Calculated properties

When an O atom (bonded to 1 In and 2 Ga; 3.91 Å from the defect) at interstitial H (charge +1; as a hydroxyl; nearest metals Ga at 2.5 Å, In at 2.6 Å, Ga at 2.6 Å, Ga at 2.7 Å and In at 2.8 Å) in amorphous indium gallium oxide with an atomic In:Ga ratio of 1:5 is calculated with DFT-r2SCAN (remark: such values missed their lab check; a learned potential made the glass), the quadrupole coupling C_Q of ¹⁷O is 5.45 MHz and the field-gradient asymmetry η is 0.40.
When an O atom (bonded to 3 In at 2.10 to 2.18 Å) in amorphous In-Ga-Zn-O (In:Ga:Zn = 10:1:1) (melt-quench model no. 6, without defects) is calculated with HSE06 on r2SCAN geometries (remark: such values missed their lab check; a learned potential made the glass), the quadrupole coupling C_Q of ¹⁷O is 2.48 MHz.
When an O atom (bonded to 1 In and 2 Ga; 2.89 Å from the defect) at interstitial H (charge -1; as a hydroxyl; nearest metals In at 2.4 Å, Ga at 2.4 Å, Ga at 2.5 Å, Ga at 2.8 Å and Ga at 3.1 Å) in amorphous In-Ga oxide (In:Ga = 1:1) is calculated with DFT-r2SCAN (remark: such values missed their lab check; a learned potential made the glass; it may ionize in a larger cell; metals trap two of the electrons, and in HSE06 such forms are almost never as stable as charge +1), the quadrupole coupling C_Q of ¹⁷O is 4.14 MHz and the field-gradient asymmetry η is 0.83.
When an O atom (bonded to 3 In and 1 Ga; 3.07 Å from the defect) at an O vacancy holding one H (charge -1; as H on metal; the missing O was bonded to 3 In; nearest metals In at 1.9 Å, In at 2.0 Å, In at 2.4 Å, In at 3.0 Å and Ga at 3.5 Å) in amorphous In-Ga-Zn-O (In:Ga:Zn = 3:2:1) is calculated with HSE06 on r2SCAN geometries (remark: such values missed their lab check; a learned potential made the glass; metals trap two of the electrons, and in HSE06 such forms are almost never as stable as charge +1), the quadrupole coupling C_Q of ¹⁷O is 1.66 MHz.
When an O atom (bonded to 3 In and 1 Zn; 3.44 Å from the defect) at an O vacancy holding two H (charge +2; as one H on metal and a hydroxyl; the missing O was bonded to 3 In; nearest metals In at 2.1 Å, In at 2.1 Å, In at 2.2 Å, In at 3.0 Å and In at 3.5 Å) in amorphous In-Ga-Zn oxide (In:Ga:Zn = 4:1:1) is calculated with DFT-r2SCAN (remark: such values missed their lab check; a learned potential made the glass; the structure isn't a minimum in HSE06), the quadrupole coupling C_Q of ¹⁷O is -3.08 MHz and the field-gradient asymmetry η is 0.82.
We ran DFT-r2SCAN on an O atom (bonded to 3 In and 1 Zn; 2.78 Å from the defect) at interstitial H (charge -1; as a hydroxyl; nearest metals In at 2.4 Å, In at 2.5 Å, Zn at 2.6 Å, Zn at 2.8 Å and In at 3.0 Å) in amorphous indium zinc oxide with an atomic In:Zn ratio of 1:3 (remark: such values missed their lab check; a learned potential made the glass; it may ionize in a larger cell; metals trap two of the electrons, and in HSE06 such forms are almost never as stable as charge +1) and found that its quadrupole coupling C_Q of ¹⁷O is 4.26 MHz and its field-gradient asymmetry η is 0.58.
We ran DFT-r2SCAN on an O atom (bonded to 4 In at 2.11 to 2.61 Å) in amorphous In-Ga-Zn-O (In:Ga:Zn = 3:1:1) (melt-quench model no. 7, without defects) (remark: such values missed their lab check; a learned potential made the glass) and found that its quadrupole coupling C_Q of ¹⁷O is 3.98 MHz and its field-gradient asymmetry η is 0.29.
When an O atom (neighbours Ga at 1.86 Å (which has 5 O), Ga at 1.98 Å (4 O), In at 2.07 Å (5 O); 2.44 Å from the defect) at interstitial H (charge -1; as H on metal; nearest metals Ga at 1.6 Å, Ga at 2.0 Å, Ga at 2.9 Å, Ga at 3.0 Å and In at 3.1 Å) in amorphous indium gallium oxide with an atomic In:Ga ratio of 1:2 is calculated with DFT-r2SCAN (remark: such values missed their lab check; a learned potential made the glass; usually not the lowest form at this charge), the quadrupole coupling C_Q of ¹⁷O is 6.04 MHz and the field-gradient asymmetry η is 0.12.
When an O atom (bonded to 2 In and 1 Zn at 1.93 to 2.14 Å) in amorphous indium zinc oxide with an atomic In:Zn ratio of 5:1 (melt-quench model no. 4, without defects) is calculated with DFT-r2SCAN (remark: such values missed their lab check; a learned potential made the glass), the quadrupole coupling C_Q of ¹⁷O is 1.80 MHz and the field-gradient asymmetry η is 0.83.
When an O atom (bonded to 3 Ga; to 3 Ga and 1 Zn without the defect; 2.78 Å from the defect) at an O vacancy holding two H (charge +2; as one H on metal and a hydroxyl; the missing O was bonded to 2 Ga and 1 Zn; nearest metals Zn at 1.7 Å, Ga at 1.8 Å, Ga at 3.1 Å, Ga at 3.3 Å and Ga at 3.3 Å) in amorphous gallium zinc oxide with an atomic Ga:Zn ratio of 2:1 is calculated with LAK on r2SCAN geometries (remark: such values missed their lab check; a learned potential made the glass; includes a lasting rearrangement of the glass), the quadrupole coupling C_Q of ¹⁷O is 4.99 MHz.
We ran HSE06 on r2SCAN geometries on an O atom (bonded to 4 In at 2.13 to 2.42 Å) in amorphous In-Ga oxide (In:Ga = 3:1) (defect-free, quenched sample 7) (remark: such values missed their lab check; a learned potential made the glass) and found that its quadrupole coupling C_Q of ¹⁷O is 2.56 MHz.
When an O atom (bonded to 3 In; 2.95 Å from the defect) at an O vacancy (charge +2; the missing O was bonded to 2 In and 1 Ga; nearest metals Ga at 2.1 Å, In at 2.3 Å, In at 2.4 Å, In at 3.4 Å and In at 3.6 Å) in amorphous indium gallium oxide with an atomic In:Ga ratio of 2:1 is calculated with HSE06 on r2SCAN geometries (remark: such values missed their lab check; a learned potential made the glass), the quadrupole coupling C_Q of ¹⁷O is 6.27 MHz.
We ran DFT-r2SCAN on an O atom (bonded to 4 Zn; 3.09 Å from the defect) at an O vacancy with one H 3.5 Å away (charge -1; as H on metal; the missing O was bonded to 1 In and 3 Zn; the metals nearest to the vacant site are In at 1.6 Å, Zn at 1.9 Å, Zn at 2.6 Å, Zn at 2.6 Å and Zn at 3.0 Å) in amorphous indium zinc oxide with an atomic In:Zn ratio of 1:5 (remark: such values missed their lab check; a learned potential made the glass; metals trap two of the electrons, and in HSE06 such forms are almost never as stable as charge +1; includes a lasting rearrangement of the glass) and found that its quadrupole coupling C_Q of ¹⁷O is 2.73 MHz and its field-gradient asymmetry η is 0.40.
When an O atom (bonded to 1 Ga and 3 Zn; 2.90 Å from the defect) at an O vacancy (charge +2; the missing O was bonded to 2 Ga and 1 Zn; nearest metals Ga at 1.9 Å, Zn at 2.2 Å, Zn at 3.3 Å, Zn at 3.5 Å and Zn at 3.5 Å) in amorphous gallium zinc oxide with an atomic Ga:Zn ratio of 1:5 is calculated with LAK on r2SCAN geometries (remark: such values missed their lab check; a learned potential made the glass; includes a lasting rearrangement of the glass), the quadrupole coupling C_Q of ¹⁷O is 4.05 MHz.
When an O atom (bonded to 1 In and 3 Zn; 2.86 Å from the defect) at an O vacancy holding one H (charge -1; as H on metal; the missing O was bonded to 1 Ga and 3 Zn; nearest metals Zn at 1.6 Å, Zn at 1.8 Å, Ga at 1.9 Å, Zn at 2.0 Å and In at 3.4 Å) in InGaZnO4 in the amorphous phase is calculated with HSE06 on r2SCAN geometries (remark: such values missed their lab check; a learned potential made the glass; metals trap two of the electrons, and in HSE06 such forms are almost never as stable as charge +1), the quadrupole coupling C_Q of ¹⁷O is -1.95 MHz.
We ran HSE06 on r2SCAN geometries on an O atom (bonded to 1 In and 2 Zn; 2.74 Å from the defect) at interstitial H (charge +1; as a hydroxyl; nearest metals In at 2.4 Å, Zn at 2.4 Å, In at 2.7 Å, Zn at 2.7 Å and In at 2.7 Å) in amorphous indium zinc oxide with an atomic In:Zn ratio of 1:1 (remark: such values missed their lab check; a learned potential made the glass) and found that its quadrupole coupling C_Q of ¹⁷O is 2.31 MHz.
When an O atom (bonded to 1 In, 1 Ga and 2 Zn at 1.91 to 2.24 Å) in amorphous In-Ga-Zn-O (In:Ga:Zn = 2:1:2) (melt-quench model no. 7, without defects) is calculated with HSE06 on r2SCAN geometries (remark: such values missed their lab check; a learned potential made the glass), the quadrupole coupling C_Q of ¹⁷O is 2.29 MHz.
When an O atom (bonded to 3 In and 1 Ga; 2.69 Å from the defect) at an O vacancy with one H 2.3 Å away (charge -1; as H on metal; the missing O was bonded to 1 In and 2 Ga; the metals nearest to the vacant site are Ga at 1.7 Å, In at 1.7 Å, Ga at 2.2 Å, Zn at 3.2 Å and In at 3.2 Å) in amorphous In-Ga-Zn-O (In:Ga:Zn = 2:1:1) is calculated with HSE06 on r2SCAN geometries (remark: such values missed their lab check; a learned potential made the glass; it may ionize in a larger cell; metals trap two of the electrons, and in HSE06 such forms are almost never as stable as charge +1), the quadrupole coupling C_Q of ¹⁷O is 3.51 MHz.
When an O atom (bonded to 1 In and 3 Zn; 3.95 Å from the defect) at interstitial H (charge -1; as a hydroxyl; nearest metals Zn at 2.4 Å, Ga at 2.6 Å, Zn at 2.6 Å, Ga at 2.7 Å and Zn at 2.8 Å) in amorphous In-Ga-Zn-O (In:Ga:Zn = 1:1:4) is calculated with HSE06 on r2SCAN geometries (remark: such values missed their lab check; a learned potential made the glass; the structure isn't a minimum in HSE06; it may ionize in a larger cell; metals trap two of the electrons, and in HSE06 such forms are almost never as stable as charge +1; includes a lasting rearrangement of the glass), the quadrupole coupling C_Q of ¹⁷O is -2.21 MHz.
We ran HSE06 on r2SCAN geometries on an O atom (bonded to 3 In at 2.06 to 2.16 Å) in amorphous indium zinc oxide with an atomic In:Zn ratio of 2:1 (melt-quench model no. 5, without defects) (remark: such values missed their lab check; a learned potential made the glass) and found that its quadrupole coupling C_Q of ¹⁷O is 5.46 MHz.
We ran DFT-r2SCAN on an O atom (bonded to 3 In and 1 Ga; 3.93 Å from the defect) at interstitial H (charge -1; as a hydroxyl; nearest metals Zn at 2.4 Å, Ga at 2.4 Å, Zn at 2.4 Å, Zn at 2.7 Å and Ga at 3.1 Å) in amorphous In-Ga-Zn-O (In:Ga:Zn = 2:1:3) (remark: such values missed their lab check; a learned potential made the glass; it may ionize in a larger cell; metals trap two of the electrons, and in HSE06 such forms are almost never as stable as charge +1) and found that its quadrupole coupling C_Q of ¹⁷O is -1.91 MHz and its field-gradient asymmetry η is 0.69.
When an O atom (bonded to 1 In and 2 Ga; 3.06 Å from the defect) at interstitial H (charge -1; as a hydroxyl; nearest metals Ga at 2.3 Å, Ga at 2.4 Å, Ga at 2.6 Å, Ga at 2.7 Å and Ga at 2.8 Å) in amorphous In-Ga-Zn-O (In:Ga:Zn = 1:4:1) is calculated with LAK on r2SCAN geometries (remark: such values missed their lab check; a learned potential made the glass; metals trap two of the electrons, and in HSE06 such forms are almost never as stable as charge +1; includes a lasting rearrangement of the glass), the quadrupole coupling C_Q of ¹⁷O is 4.30 MHz.
We ran LAK on r2SCAN geometries on an O atom (bonded to 1 Ga and 3 Zn; 3.52 Å from the defect) at interstitial H (charge -1; as a hydroxyl; nearest metals Zn at 2.5 Å, Ga at 2.5 Å, Zn at 2.5 Å, Ga at 2.7 Å and Zn at 3.0 Å) in amorphous In-Ga-Zn-O (In:Ga:Zn = 1:3:6) (remark: such values missed their lab check; a learned potential made the glass; metals trap two of the electrons, and in HSE06 such forms are almost never as stable as charge +1; includes a lasting rearrangement of the glass) and found that its quadrupole coupling C_Q of ¹⁷O is 1.50 MHz.
When an O atom (bonded to 4 In; 3.01 Å from the defect) at interstitial H (charge -1; as a hydroxyl; nearest metals In at 2.6 Å, In at 2.6 Å, In at 2.6 Å, Ga at 2.7 Å and Zn at 2.9 Å) in amorphous In-Ga-Zn-O (In:Ga:Zn = 5:1:6) is calculated with HSE06 on r2SCAN geometries (remark: such values missed their lab check; a learned potential made the glass; it may ionize in a larger cell; metals trap two of the electrons, and in HSE06 such forms are almost never as stable as charge +1; includes a lasting rearrangement of the glass), the quadrupole coupling C_Q of ¹⁷O is 3.14 MHz.
We ran DFT-r2SCAN on an O atom (bonded to 2 Ga and 1 Zn; 4.00 Å from the defect) at interstitial H (charge -1; as a hydroxyl; nearest metals Zn at 2.4 Å, Zn at 2.5 Å, Ga at 2.6 Å, Zn at 2.7 Å and Ga at 2.9 Å) in amorphous gallium zinc oxide with an atomic Ga:Zn ratio of 1:1 (remark: such values missed their lab check; a learned potential made the glass; metals trap two of the electrons) and found that its quadrupole coupling C_Q of ¹⁷O is 4.85 MHz and its field-gradient asymmetry η is 0.39.
When an O atom (bonded to 1 In and 2 Ga; 2.64 Å from the defect) at an O vacancy holding two H (charge 0; as two H on metals; the missing O was bonded to 2 In, 1 Ga and 1 Zn; nearest metals Zn at 2.1 Å, In at 2.2 Å, Ga at 2.3 Å, In at 2.4 Å and In at 3.3 Å) in amorphous In-Ga-Zn-O (In:Ga:Zn = 1:2:1) is calculated with HSE06 on r2SCAN geometries (remark: such values missed their lab check; a learned potential made the glass), the quadrupole coupling C_Q of ¹⁷O is 5.89 MHz.
We ran DFT-r2SCAN on an O atom (bonded to 2 In and 1 Ga; 3.02 Å from the defect) at an O vacancy holding one H (charge -1; as H on metal; the missing O was bonded to 1 In, 1 Ga and 1 Zn; nearest metals In at 1.8 Å, Zn at 2.1 Å, Ga at 2.3 Å, In at 3.2 Å and In at 3.3 Å) in amorphous In-Ga-Zn-O (In:Ga:Zn = 2:3:1) (remark: such values missed their lab check; a learned potential made the glass; it may ionize in a larger cell; metals trap two of the electrons, and in HSE06 such forms are almost never as stable as charge +1; includes a lasting rearrangement of the glass) and found that its quadrupole coupling C_Q of ¹⁷O is 3.50 MHz and its field-gradient asymmetry η is 0.56.
We ran LAK on r2SCAN geometries on an O atom (bonded to 4 Zn; 3.17 Å from the defect) at an O vacancy holding two H (charge 0; as two H on metals; the missing O was bonded to 1 Ga and 3 Zn; nearest metals Ga at 1.7 Å, Zn at 2.2 Å, Zn at 2.4 Å, Zn at 2.5 Å and Zn at 3.3 Å) in amorphous gallium zinc oxide with an atomic Ga:Zn ratio of 1:2 (remark: such values missed their lab check; a learned potential made the glass; includes a lasting rearrangement of the glass) and found that its quadrupole coupling C_Q of ¹⁷O is -1.91 MHz.
When an O atom (bonded to 2 In and 2 Zn; 2.88 Å from the defect) at an O vacancy with one H 3.9 Å away (charge -1; as H on metal; the missing O was bonded to 1 In and 3 Zn; the metals nearest to the vacant site are In at 1.7 Å, Zn at 1.8 Å, In at 2.4 Å, In at 2.5 Å and Zn at 3.2 Å) in amorphous indium zinc oxide with an atomic In:Zn ratio of 1:2 is calculated with DFT-r2SCAN (remark: such values missed their lab check; a learned potential made the glass; it may ionize in a larger cell; metals trap two of the electrons, and in HSE06 such forms are almost never as stable as charge +1; includes a lasting rearrangement of the glass; the sign means little, as η is near 1), the quadrupole coupling C_Q of ¹⁷O is -1.42 MHz and the field-gradient asymmetry η is 0.96.
When an O atom (bonded to 3 Ga; 2.73 Å from the defect) at an O vacancy (charge 0; the missing O was bonded to 3 Ga; nearest metals Ga at 1.6 Å, Ga at 1.6 Å, Ga at 2.7 Å, Ga at 3.1 Å and Ga at 3.6 Å) in Ga2O3 in the amorphous phase is calculated with LAK on r2SCAN geometries (remark: such values missed their lab check; a learned potential made the glass), the quadrupole coupling C_Q of ¹⁷O is 5.85 MHz.
We ran HSE06 on r2SCAN geometries on an O atom (bonded to 2 Ga and 1 Zn; 3.76 Å from the defect) at an O vacancy (charge +2; the missing O was bonded to 1 In, 2 Ga and 1 Zn; nearest metals In at 2.1 Å, Zn at 2.3 Å, Ga at 2.4 Å, Ga at 2.4 Å and In at 2.8 Å) in amorphous In-Ga-Zn-O (In:Ga:Zn = 1:3:2) (remark: such values missed their lab check; a learned potential made the glass) and found that its quadrupole coupling C_Q of ¹⁷O is -4.89 MHz.